First-principles data

ε-tungsten semicarbide | PBEsol with spin–orbit coupling | ωp 4.5 eV | rms electron speed at EF 0.41 ×10⁶ m/s | N(EF) for both spins 0.57 per eV per atom | electron–phonon coupling constant λ 0.93 | λtr 0.91 | energy below which phonons contribute 50% of the transport coupling constant λtr 15 meV